Compound; Symmetry; Case; Method; Remark; Result
orthorhombic dinickel silicide (Ni₂Si); Pnma; native Ni interstitial (Niᵢ), (Ni-Ni)_Ni dumbbell interstitial, ~⟨010⟩ orientation; PBEsol + dilute-defect thermodynamics with r²SCAN vibrations; not checked against measurements; "log10 c_eq (per lattice site) at 400 °C, stoichiometric composition -22.7; base-10 logarithm of the equilibrium number of defects per lattice site at 400 °C in off-stoichiometric material with 0.2 at.% excess nickel -21.1; base-10 logarithm of the equilibrium number of defects per lattice site at 400 °C in off-stoichiometric material with 0.2 at.% excess silicon -27.1"
substitutional I at the Si site 1.4 Å below the Si-terminated (011) surface of MnP-type RhSi; -; axis convention b < a < c; rev-vdW-DF2; metastable, as the impurity lies over 1 eV lower away from the site; "height of I relative to the top atomic plane of the clean surface -1.29 Å; displacement Δr of I from its nominal lattice site 0.27 Å; distance from the iodine atom to its nearest rhodium neighbor 2.55 Å; distance from the iodine atom to its nearest silicon neighbor 2.85 Å; Bader charge on I 0.18 e; maximum host-atom displacement 0.50 Å"
single Mo atom on unsupported pristine monolayer hexagonal BN at 6% equibiaxial tensile strain; -; -; rev-vdW-DF2 on r²SCAN+rVV10 geometries; "not checked against measurements; assumes that the spin changes freely"; activation energy for penetration of the sheet from the site where it lands 2.66 eV
gas-phase dissociative ionization e⁻ + AlHMeCl → AlHMe⁺ + Cl + 2 e⁻; -; -; PBE0-D3(BJ)//ωB97X-D3(BJ); not checked against measurements; 0 K thermochemical threshold energy 11.76 eV
CH₂CHC(a) → CH₂CC(a) + H(a) on the Al-terminated (110) face of Al₃Ti; -; -; optB88-vdW//rev-vdW-DF2; the same calculation in rev-vdW-DF2 missed its lab check; E_a from the adsorbed reactant 1.20 eV
single gas-phase pair of neutral F and Zn atoms; -; lowest-energy state found, with respect to the isolated atoms; scalar-relativistic CCSD(T); not checked against measurements; "V(r = 0.45 Å) 719.3 eV; V(r = 0.5 Å) 518.7 eV; V(r = 0.6 Å) 288.0 eV; V(r = 0.7 Å) 170.5 eV; V(r = 0.8 Å) 104.2 eV; V(r = 0.9 Å) 62.32 eV"
transition state in the aqueous cleavage of the Sn-O bond of Sn(CH3)(OH)2-OSn(OH)2CH3 (a cluster model of a tin-oxo resist) by water; -; "3 further explicit waters, in pure water, hydrolysis; at this point: Sn-O breaks"; ωB97M-V/SMD//B3LYP-D4; -; "Wiberg bond order between the central Sn and the leaving O 0.10; net atomic charge of the tin centre from intrinsic atomic orbitals 1.84 e; leaving O atom charge (IAO) -0.90 e"
surface step CH₃CH* + O* → CH₂CH* + OH* on the (0001) face of ruthenium; -; -; optB88-vdW//rev-vdW-DF2; not checked against measurements; reaction energy relative to isolated adsorbed species, without coadsorbate interactions 0.46 eV
formation of the OsO₂Cl⁺/Cl⁻ ion pair in electron collisions with free OsO₂Cl₂ molecules; -; -; ωB97M-V//ωB97X-D3(BJ); not checked against measurements; 0 K thermochemical threshold energy 8.86 eV
α-cristobalite SiO2(101) with 4.9 single silanols per nm²; -; "C atom (in C9H23Al2O2; bonded to 3 H and C; one of 4 alike) of the adsorbed product of the step O-SiMe3* + [AlMe2(OiPr)]2 → O-Al2Me3(OiPr)2* + SiMe4 (earlier: SiMe3(NMe2) binds at O-H and loses NMe2 as HNMe2), coverage 0.61 per nm²"; PBEsol ΔSCF on r²SCAN+rVV10 geometries; "its lab check passed, but had no case like this; the product may have lower forms"; C 1s binding energy (referenced to the vacuum level of the adsorbate-free surface, calibrated to one measured line) 290.33 eV
monoclinic HfO2; P21/c; Nb on Hf's site, charge -1, spin 1, about C1 symmetry, nucleus: Nb with 7 O at 2.11 to 2.28 Å, part of the defect and with the most spin; DD-PBE0 on HSE06 geometries; not checked against measurements; ⁹³Nb NQCC 44.4 MHz
YRhSi; Pnma; r2SCAN structure, axes b < a < c; HSE06; -; "ballistic conductance per unit area across the (001) plane 0.237 ×10¹⁵ S/m²; ballistic conductance per unit area across the (100) plane 0.245 ×10¹⁵ S/m²; ballistic conductance per unit area across the (010) plane 0.368 ×10¹⁵ S/m²; ballistic conductance per unit area across the (110) plane 0.347 ×10¹⁵ S/m²; ballistic conductance per unit area across the (101) plane 0.257 ×10¹⁵ S/m²; ballistic conductance per unit area across the (011) plane 0.361 ×10¹⁵ S/m²"
orthorhombic LiCaSi₂; Pnma; r²SCAN meta-GGA geometry, axes labelled c, a, b from longest to shortest; r²SCAN + Boltzmann transport with a constant mean free path; not checked against measurements; "transverse orbital magnetoresistance ratio averaged over three axes for field times mean free path of 100 T nm 0.61 %; transverse orbital magnetoresistance ratio averaged over three axes for field times mean free path of 1000 T nm 23 %; relative resistivity change from orbital motion in a longitudinal magnetic field, averaged over three axes at Bℓ = 100 T nm 0.22 %; relative resistivity change from orbital motion in a longitudinal magnetic field, averaged over three axes at Bℓ = 1000 T nm 5.7 %"
tetragonal GeSi₃; P4̄m2; Fe at an interstitial site (Feᵢ), ordered alloy; r2SCAN; a lower state may be missing; "unpaired electron number in the q = +1 state 3; unpaired electron number in the q = 0 state 2; Fe local moment for q = +1 (PAW sphere) 2.55 μB; Fe local moment for q = 0 (PAW sphere) 2.05 μB"
Zn-substituted wurtzite Al₀.₆₇Sc₀.₃₃N, 18.8% on cation sites, with 6.25% of N sites vacant to compensate; -; stress-free, Al₂₃Sc₁₆Zn₉N₄₅ SQS supercell, one configuration; PBEsol; the same calculation in r2SCAN+rVV10 missed its lab check; electromechanical coupling coefficient k_t² 23.3 %
Y in place of Hf at the 180° domain wall on (100) in polar orthorhombic (Pca21) Hf0.5Zr0.5O2; -; with the tetragonal pattern kept and the polar layers in register, cations ordered in planes that alternate along c, charge -1, defect at (0, 0, 0) of the non-polar parent's cell, one defect per 51 Å² of wall, wall moving with oxygen staying in its cation tetrahedron; PBEsol on r²SCAN+rVV10 geometries; "not checked against measurements; the fixed cell favours places midway through a step; depends on the cell's width; uncorrected for its images' field, which can attract the wall"; "easier-direction activation barrier for a domain-wall step across the defect 0.077 eV; barrier to the wall stepping through the defect in the less favourable direction 0.078 eV; overall DW propagation barrier across the defect site (easier direction) 0.348 eV; overall activation energy for the domain wall to cross the defect, harder direction 0.375 eV"
aqueous reaction H3PO4 + In(OH)2(OIn(OH)2(H2O))(H2O) → P(O)(OH)2(OIn(OH)2(H2O)) + In(OH)3(H2O); -; 1 mol dm⁻³ in pure water, undissociated forms, no explicit solvent; ωB97M-V/SMD//B3LYP-D4; checked against only a few measurements; "Δ_rG(25 °C) -13.1 kJ/mol; electronic reaction energy -5.1 kJ/mol"
anatase-type TiO₂ with a clean exposed (101) plane; -; ordered monolayer of the carboxylic acid C11H5F17O2 (R-COOH → RCOO* + H*, R = 1H,1H,2H,2H-perfluorodecyl, H* on a surface anion), coverage 2.58 molecules nm⁻², 1 per surface cell; BEEF-vdW on rev-vdW-DF2 geometries; "this kind of calculation missed its lab check; such changes were mostly too negative"; work function shift ΔΦ on coating (vacuum-level step, excluding band bending) -0.51 eV
zinc oxide (ZnO); -; Li at an interstitial site (Liᵢ); r²SCAN with HSE06 band edges; a lower state may be missing; "maximum stable charge state 1 e; lowest stable charge state 0.00 e"
glassy phosphosilicate network of composition Si₃₂P₄O₇₄ with 0.125 P atoms per Si; -; reaction P-O + HF → P-F + H-O of one molecule with one P-O bond, one typical site, d(P–O) = 1.55 Å, ∠P–O–Si = 147°, attacked P coordination 4 O, leaving O coordination 1 P + 1 Si; PBE0-D3(BJ) on r²SCAN+rVV10 geometries; "barely checked against measurements; the glass is a bond-switching model; other bonds change too; probably about 0.2 eV too low, to judge by coupled cluster on molecules; the highest of 3 saddles; the H passes by way of another atom; a higher saddle may lie on the way"; "energy of the activated complex relative to the free gas and the bare glass 1.03 eV; energy barrier relative to the most stable pre-reaction complex at the bond 1.50 eV"
amorphous InGaZnO4 of low density (5.24 g/cm³); -; "In atom (bonded to 4 O; to 5 O without the defect; 2.55 Å from the defect) at an O vacancy (charge +2; the missing O was bonded to 2 In and 1 Ga; nearest metals In at 2.4 Å, Ga at 2.5 Å, In at 2.6 Å, Ga at 3.2 Å and In at 3.4 Å)"; r2SCAN; "not checked against measurements; a learned potential made the glass; without the cell's charged background, about 0.2 eV higher per unit of positive charge; with the core hole its sign may differ"; "initial-state In 1s core-level binding energy shift relative to the In average in the defect-free film 0.69 eV; initial-state In 1s core-level binding energy shift relative to the same atom in the defect-free structure 0.78 eV"
cubic indium(III) oxide; -; native O interstitial (Oᵢ), charge +2, C1 symmetry, local vibrational mode: the 2nd highest of 2, an asymmetric O-O-O stretch; r2SCAN; -; "proportion of the vibrational mode's kinetic energy localised on the oxygen of the defect 0.56; modal KE fraction (O neighbor, 1.46 Å from defect O) 0.25; modal KE fraction (O neighbor, 1.44 Å from defect O) 0.18; tilt of the defect O atom's oscillation direction away from ⟨110⟩ 8 degrees"
reaction Ti(CH3CH(CH3)O)4* → Ti(CH3CH(CH3)O)3* + CH3CH(CH3)O* on Si-terminated C54-TiSi2(111) precovered with 17.6 Ti per nm²; -; surface cell area 1.82 nm²; optB88-vdW//rev-vdW-DF2; "the same calculation in rev-vdW-DF2 missed its lab check on clean surfaces' barriers; an adsorbed state may be short-lived; only an estimate, as no saddle converged"; E_a from the adsorbed reactant 0.27 eV
SiH2I2 adsorbed on Si-terminated PtSi(011) (axes b < a < c) precovered with 6.3 Cl per nm²; -; surface cell area 1.58 nm²; RPBE//rev-vdW-DF2; "the same calculation in rev-vdW-DF2 missed its lab check on clean surfaces; the surface itself rearranges"; E_ads (negative if bound) 0.22 eV